Computed values

YRuSi [P-6m2] by BEEF-vdW => atomic volume 19.5 Å3/atom
Pb6S5 (lead sulfide) [C2/m, monoclinic], biaxially strained by +2% in the (001) plane by r²SCAN => lattice constant a 7.324 Å, b-axis length 12.71 Å, c 7.098 Å, theoretical density 7.516 g/cc, mean NN distance 2.958 Å, smallest first-neighbour distance of sulfur 2.955 Å
As1 In2 O8 Ta1 [Cmmm, orthorhombic] by r²SCAN+D3(BJ) => lowest optical phonon frequency at Γ (imaginary shown as negative) -70.79 cm⁻¹, mean electronic dielectric constant ε∞ 4.596, directionally averaged long-wavelength refractive index 2.144
stibnite (antimony(III) sulfide), -1% uniaxial deformation along [001] by HSE06+D3 (remark: without LO-TO splitting) => highest Γ-point phonon frequency 360 cm⁻¹